Computed values

Within r²SCAN, Mg3Zr4Al9 (R3m) (no spin) is found to have a formation enthalpy of -0.43 eV/atom. Within r²SCAN, cubic CsPbF3 (Pm-3m) is found to have a formation enthalpy of -2.70 eV/atom. orthorhombic MnCs₃Br₅ (Cmcm) was studied in r2SCAN+rVV10, where its formation enthalpy equals -1.76 eV/atom. Within r2SCAN+rVV10, rhombohedral CaNiO₆H₆ (R3) is found to have a formation enthalpy of -1.37 eV/atom. RbRhF4 (C2/c) was studied in r²SCAN, where its formation enthalpy equals -2.27 eV/atom. monoclinic PrKGeSe₄ (P2₁) was studied in r²SCAN, where its formation enthalpy equals -1.34 eV/atom. trigonal lead bromide (P3̄m1) was studied in r2SCAN+rVV10, where its formation enthalpy equals -1.01 eV/atom. Experiment gives PbBr2 (PbCl2 type, Pnma) a formation enthalpy of -66.2 kcal/mol (298 K). Within r2SCAN+rVV10, KCoAs (P4/nmm) is found to have a formation enthalpy of -0.31 eV/atom. Within r²SCAN, tetragonal AuNaC₂ (P4/mmm) is found to have a formation enthalpy of 0.19 eV/atom. Within r²SCAN, Tl2Cd2Te3 (Pnma) is found to have a formation enthalpy of -0.47 eV/atom. hexagonal FeSc₆Te₂ (P6̄2m) was studied in r²SCAN, where its formation enthalpy equals -0.65 eV/atom. Within GGA-PBE, hexagonal cobalt(II) sulfide is found to have a formation enthalpy of -0.28 eV/atom. When it is measured, the formation enthalpy is -80.8 kJ/mol (298 K).